Calculated properties

Ni(iPr-dad)2 adsorbed on Al/Ni-terminated NiAl(110) precovered with 0.6 iPr-dad per nm², 1.64 nm² cell, iPr-dad: 1,4-diisopropyl-1,4-diazabutadiene
functional: rev-vdW-DF2
maximum C-C bond length within the adsorbate: 1.53 angstrom
maximum Ni-N bond length within the adsorbate: 1.89 angstrom
maximum C-N bond length within the adsorbate: 1.48 angstrom